Calculated properties

We ran r²SCAN on ScMnGa in P4122 and found that its net magnetization is 0.00 Bohr magnetons per atom.

When SrTh4O9 in I-4 is calculated with r²SCAN, the net magnetization is 0.00 Bohr magnetons per atom.

When Rb2NiPdF6 in Fm-3m is calculated with r2SCAN+U, the net magnetization is 0.00 Bohr magnetons per atom.

When SrNd2Se4 in I-42d is calculated with r2SCAN+rVV10 (remark: 4f moments left out), the net magnetization is 0.00 Bohr magnetons per atom.